{"formula": "Pt2Ni5", "sg": "C2/m", "case": "(111) facet", "xc": "DFT (r2SCAN)", "surface energy [J/m²]": 2.09}